Computed values

compound	symmetry	case	method	remark	result
TiNbO4	No. 31	biaxial ε∥ = +2.4%, (100) plane	SevenNet-l3i5 (machine-learned potential)	-	total energy per atom referenced to zero strain 12.40 meV/atom; mean biaxial stress (tension positive) 6.967 GPa
NiAu	No. 166	-	optB88-vdW	-	magnetization M 0.20 Bohr magnetons per atom
GeSiO4	No. 65	uniaxial [100] strain of -1.6%	GLLB-SC	-	calculated direct gap Eg,dir 5.461 eV
MoS2	-	two-dimensional crystal	r²SCAN	without LO-TO splitting	highest phonon wavenumber at q = 0 (without LO–TO splitting) 470 cm⁻¹
CoWP	Pnma	-	GGA-PBE	-	largest on-site spin moment 0.000 μB
ZrSe2	-	two-dimensional crystal	HSEsol	-	calculated direct gap Eg,dir 1.826 eV
Sn3S5Se	P3m1	-	PBE+D3(BJ)	-	cell length a 3.696 Å; c-axis lattice parameter 17.51 Å; theoretical density 4.773 g/cm³; average nearest-neighbor distance ⟨dNN⟩ 2.602 Å; shortest center-to-vertex distance in the Sn coordination polyhedron 2.589 Å; first-shell Sn bond distance (max.) 2.687 Å
YGa2Al3N6	No. 8	-	GGA-PBEsol	-	mean atomic volume 11.8 Å³ per atom
Hf4Ta3	Imm2	-	LDA	-	mean density of states in a window of roughly ±0.2 eV centred on EF 1.292 states/eV per atom
Cu3TaSe3S	No. 160	biaxial ε∥ = +1%, (11-20) plane	GGA-PBEsol	-	total energy per atom referenced to zero strain 0.915 meV/atom; mean biaxial stress (tension positive) 0.779 GPa
MgPbGe2N4	No. 8	at a pressure of 2 GPa	GGA-PBE	-	cell length a 9.190 Å; cell length b 5.636 Å; c-axis lattice parameter 5.231 Å; theoretical density 6.391 g/cm³; average nearest-neighbor distance ⟨dNN⟩ 1.936 Å; shortest center-to-vertex distance in the N coordination polyhedron 1.829 Å
ScInGa2S6	No. 164	-	r²SCAN	-	hole effective mass (harmonic mean over directions) 0.188 m_e
GaBNSb	P3m1	-	GGA-PBEsol	-	E_f 0.06 eV per atom
CuCl2	No. 58	biaxial ε∥ = -3%, (010) plane	LDA	doubtful	total energy per atom referenced to zero strain 7.211 meV/atom; mean biaxial stress (tension positive) -2.217 GPa
LiNaIn2Se4	No. 82	-	GGA-PBE	-	hole effective mass (harmonic mean over directions) 0.490 m_e
Al3GaO6	R3	-	GGA-PBEsol	-	mean atomic volume 8.9 Å³ per atom
Sc2In2AlN5	R3m	+0.8% biaxial strain in the (0001) plane	PET-OMat-S+D3(BJ) (machine-learned potential)	-	total energy per atom referenced to zero strain 2.108 meV/atom; mean biaxial stress (tension positive) 3.620 GPa
Ru2FePb	No. 225	-	GGA-PBEsol	-	bulk modulus B 208 GPa
Sn3Bi2	Pn-3m	+4.5% uniaxial strain along [111]	GGA-PBEsol	doubtful: the k-mesh, or the interpolation on it, may be too coarse	mean density of states in a window of roughly ±0.2 eV centred on EF 0.379 states/eV per atom
1T-HfSe2	P-3m1	-	PBE+D3(BJ)	-	bulk modulus B 37 GPa
MnFe2Al	No. 139	biaxial ε∥ = +1.5%, (100) plane	GGA-PBEsol	-	mean atomic volume 11.2 Å³ per atom
BaSrOTe	P4/mmm	-	MACE-MPA-0+D3(BJ) (machine-learned potential)	without LO-TO splitting	highest phonon wavenumber at q = 0 (without LO–TO splitting) 181 cm⁻¹
Ga3PAsBi	No. 44	-	LDA	without LO-TO splitting	highest phonon wavenumber at q = 0 (without LO–TO splitting) 332 cm⁻¹
Pt4Ge3Si3	No. 187	uniaxial [11-20] strain of +3%	PET-OMAD-S (machine-learned potential)	-	total energy per atom referenced to zero strain 3.658 meV/atom; uniaxial stress σ (positive in tension) 2.272 GPa